1. short-circuited Ru(0001)/Pca2_1-Hf0.5Zr0.5O2(111)/Ru(0001) heterostructure, 6 cation planes thick, ordered alloy, hcp Ru strained to fit the film, abrupt single-domain model, polarization counted from cubic fluorite, polarized from bottom to top, with one added H atom just under cation plane 3 from the bottom (by its place in the cubic fluorite), one per 45 Å², neutral cell, planes counted from the interface that the polarization points away from: r2SCAN+rVV10 (remark: not checked against measurements) local cation–anion polar displacement normal to the interface at cation plane 1 0.09 Å, local cation–anion polar displacement normal to the interface at cation plane 2 0.12 Å, local cation–anion polar displacement normal to the interface at cation plane 3 0.23 Å, local cation–anion polar displacement normal to the interface at cation plane 4 0.22 Å, local cation–anion polar displacement normal to the interface at cation plane 5 0.22 Å, local cation–anion polar displacement normal to the interface at cation plane 6 0.28 Å
2. tetragonal (P4mm) PbTiO3(001) sandwiched between short-circuited Pt(001) electrodes, 17 cation planes thick, ending in TiO2, fcc Pt strained to fit the film, abrupt single-domain model, with Zr in place of all the outermost cations at its top interface, polarized away from the top interface, planes counted from the interface that the polarization points away from: r2SCAN+rVV10 (remark: not checked against measurements) local cation–anion polar displacement normal to the interface at cation plane 1 0.58 Å, local cation–anion polar displacement normal to the interface at cation plane 2 0.49 Å, local cation–anion polar displacement normal to the interface at cation plane 3 0.33 Å, local cation–anion polar displacement normal to the interface at cation plane 4 0.49 Å, local cation–anion polar displacement normal to the interface at cation plane 5 0.34 Å, local cation–anion polar displacement normal to the interface at cation plane 6 0.48 Å